| Compound | Space group | System | Method | Work function [eV] |
|---|---|---|---|---|
| FeRh2In | Fm-3m | (110) surface, 6.5 Å film | vdW-DF-cx | 4.5 |
| ScZr2Fe | Pnma | (100) surface, 9.4 Å film | HSE03 | 3.4 |
| Sn1 Zr2 (100) surface | Pnma, orthorhombic | film 5.9 angstroms in thickness | hybrid DFT (HSE06) | 3.8 |
| Ti1 Zn1 (101) surface | P4/mmm, tetragonal | film 4.5 angstroms in thickness | hybrid DFT (HSE06) | 4.2 |